Simulation summary

r2SCAN meta-GGA gives Sb solute at the Σ13 (510)/[001] symmetrical tilt grain boundary of bcc Mo (area per solute atom of 0.76 nm²) (remark: not checked against measurements) a solute segregation energy at the as-cleaved fracture surface, no redistribution to more stable sites, relative to a substitutional site in bulk Mo (negative means attraction to the surface) of -3.18 eV. r2SCAN meta-GGA gives Zr at the Mo(110)/bcc Ta(110) coincidence interface (0.63 nm² of interface per solute atom, supercell with 9:8 surface cells, rotation angle 19.5°, in-plane strains in Ta of 1.1% and 1.1%) (remark: not checked against measurements; an idealized interface, with no sites tried inside the Ta; an atom of the conductor has entered the other material) a surface segregation energy of the solute at the Ta fracture surface relative to a substitutional site in bulk Mo (negative = favorable) of 0.54 eV.